Calculated properties

At the ωB97X-D3(BJ) level, the entrance-channel complex for gas-phase formation of Mo(SiCl2I)I3 from MoI4 and SiCl2 by insertion (spin multiplicity 3) shows a Mo–I distance (bond broken in the reaction) of 2.82 Å, a Mayer bond order of the Mo–I bond broken in the reaction of 0.58, a Mo–Si distance (bond formed in the reaction) of 3.20 Å, a MBO of the Mo–Si bond that forms in the reaction of 0.07, a Si–I distance (bond formed in the reaction) of 2.59 Å and a MBO of the Si–I bond that forms in the reaction of 0.87.